First-principles data

We ran GGA-PBEsol on the (10-10) surface of LuIrSn in P-62m (12.9 Å film) (remark: doubtful) and found that its density of states within about 0.2 eV of the Fermi energy is 0.613 states/eV per atom.
When the Ga-III (110) surface in I4/mmm, #139 (film 9.9 angstroms in thickness) is calculated with PBEsol+D3, the density of states within about 0.2 eV of the Fermi energy is 0.436 states/eV per atom.
We ran r²SCAN on the Ca3Ga2Ge4 (010) surface in C2/m, #12 (film 6.1 angstroms in thickness) (remark: doubtful: the cells may differ in a second way, such as a distortion that only some of them made, so their differences needn't come from the stated change) and found that its density of states within about 0.2 eV of the Fermi energy is 0.347 states/eV per atom.
When the (110) surface of Co4ZnGa3 in P4/mmm (8.0 Å film) is calculated with HISS, the density of states within about 0.2 eV of the Fermi energy is 0.184 states/eV per atom, the electron spin polarization in an energy window around EF is 28.07 % and the highest spin moment of any atom is 1.801 μ_B.
When Ag2SbS3 in Imm2 is calculated with r2SCAN+SOC (remark: doubtful: the cell's symmetry or starting geometry may have kept it from a lower structure), the density of states within about 0.2 eV of the Fermi energy is 0.215 states/eV per atom.
We ran r²SCAN on the CuGeP2 (110) surface in I-42d, #122 (film 3.7 angstroms in thickness) and found that its density of states within about 0.2 eV of the Fermi energy is 0.615 states/eV per atom.
We ran HSEsol on the (11-20) surface of Hf2NiCu3Ga2 in P3m1 (4.1 Å film) and found that its density of states within about 0.2 eV of the Fermi energy is 0.450 states/eV per atom.
We ran r²SCAN on a (10-11)-oriented film of Sr4In2Ga (thickness ≈ 14 Å, indices referred to the ordered cell, La substituted for the outermost Sr) and found that its density of states within about 0.2 eV of the Fermi energy is 0.884 states/eV per atom.
We ran GGA-PBEsol on the Zn2InSb2 (10-11) surface in P-3m1, #164 (film 13.4 angstroms in thickness) and found that its density of states within about 0.2 eV of the Fermi energy is 0.373 states/eV per atom.
When the Zr3FeCu (100) surface in C2/m, #12 (film 7.8 angstroms in thickness) is calculated with HSE06, the density of states within about 0.2 eV of the Fermi energy is 0.726 states/eV per atom.
When Co2PdSi2 in P4/mbm, #127 is calculated with GGA-PBEsol, the density of states within about 0.2 eV of the Fermi energy is 0.545 states/eV per atom, the modulus of rigidity (Hill average) is 96.22 GPa, the isotropic Young's modulus in the Voigt–Reuss–Hill (VRH) scheme is 253.4 GPa, the second-order elastic constant C11 is 369.5 GPa, the second-order elastic constant C12 is 184.1 GPa and the second-order elastic constant C13 is 138.3 GPa.
When the Pt2B (010) surface in Pnnm, #58 (film 11.2 angstroms in thickness) is calculated with HSE06 (remark: doubtful), the density of states within about 0.2 eV of the Fermi energy is 0.306 states/eV per atom.
We ran HLE17 on the WRh3 (100) surface in Pmmn, #59 (film 4.3 angstroms in thickness) and found that its density of states within about 0.2 eV of the Fermi energy is 1.377 states/eV per atom.
We ran SOGGA on the In4SbTe3 (100) surface in I4/mmm, #139 (film 12.3 angstroms in thickness) and found that its density of states within about 0.2 eV of the Fermi energy is 0.370 states/eV per atom.
When Sc4PS4 in I4/m, #87 is calculated with vdW-DF2, the density of states within about 0.2 eV of the Fermi energy is 0.318 states/eV per atom.
When ordered Zr0.5Ti0.5Sb in P2_1, #4 is calculated with LDA, the density of states within about 0.2 eV of the Fermi energy is 0.527 states/eV per atom.
We ran r²SCAN on the (010) surface of V3C in Cmcm (12.6 Å film) and found that its density of states within about 0.2 eV of the Fermi energy is 0.730 states/eV per atom.
When the Zr3As2 (100) surface in Pnma, #62 (film 10.5 angstroms in thickness) is calculated with GGA-PBEsol, the density of states within about 0.2 eV of the Fermi energy is 0.865 states/eV per atom.
When the YFe4Ge2 (100) surface in P4_2/mnm, #136 (film 7.1 angstroms in thickness) is calculated with r²SCAN, the density of states within about 0.2 eV of the Fermi energy is 0.844 states/eV per atom, the electron spin polarization in an energy window around EF is -30.65 % and the highest spin moment of any atom is 2.657 μ_B.
When the MgHf4N5 (100) surface in I4/m, #87 (film 10.6 angstroms in thickness) is calculated with GGA-PBEsol, the density of states within about 0.2 eV of the Fermi energy is 0.327 states/eV per atom.
When the beta-Nb2C (11-20) surface (film 10.8 angstroms in thickness) is calculated with r2SCAN+SOC, the density of states within about 0.2 eV of the Fermi energy is 0.600 states/eV per atom.
We ran r2SCAN-L on the Ni2CuAl4 (11-20) surface in R-3m, #166 (film 10.1 angstroms in thickness) and found that its density of states within about 0.2 eV of the Fermi energy is 0.372 states/eV per atom.
When rutile-type WO2 is calculated with GGA-PBEsol (remark: doubtful), the density of states within about 0.2 eV of the Fermi energy is 0.252 states/eV per atom.
When NiTe in R3m, #160 is calculated with r2SCAN+rVV10+SOC, the density of states within about 0.2 eV of the Fermi energy is 0.544 states/eV per atom.